{"compound": "CoNi", "space_group": "Pm-3m", "method": "EAM (force field)", "cell volume per atom [Å3/atom]": 11.1}